| Formula | Theory | Remark | Result |
|---|---|---|---|
| Bi (0001) coating on LaOBr (001) (matlockite type) | r²SCAN+rVV10 | - | interfacial distance 2.95 Å |
| 1L-SnSe/W (110) interface | r²SCAN+rVV10 | the sheet didn't stay whole | interlayer distance 2.154 Å |
| 1L-SnS/Mo (110) interface | r²SCAN+rVV10 | the sheet didn't stay whole | interlayer distance 1.816 Å |
| Hf(0001) on SiO2(0001) (quartz structure) | r²SCAN+rVV10 | - | interfacial distance 3.63 Å |
| Sb (0001) coating on MgO (001) (rock salt type) | r²SCAN+rVV10 | - | interfacial distance 3.26 Å |
| Au (111) coating on Sr-terminated SrVO3 (001) (cubic perovskite type) | r²SCAN+rVV10 | - | interfacial distance 3.03 Å |
| Ag (111) coating on K-terminated KMgF3 (001) (cubic perovskite type) | r²SCAN+rVV10 | - | interfacial distance 3.08 Å |
| W (110) coating on LaScO3 (010) (orthorhombic perovskite type) | r²SCAN+rVV10 | - | interfacial distance 1.63 Å |
| Sb (0001) coating on PbF2 (111) (fluorite type) | r²SCAN+rVV10 | - | interfacial distance 2.82 Å |
| Sn (100) coating on Sr-terminated SrHfO3 (101) (orthorhombic perovskite type) | r²SCAN+rVV10 | - | interfacial distance 3.07 Å |
| Cd (0001) coating on LiCl (001) (rock salt type) | r²SCAN+rVV10 | - | interfacial distance 3.45 Å |
| TiN (001) coating on LiCl (001) (rock salt type) | r²SCAN+rVV10 | - | interfacial distance 2.90 Å |
| Pb (111) coating on BaO-terminated BaZrO3 (001) (cubic perovskite type) | r²SCAN+rVV10 | - | interfacial distance 3.02 Å |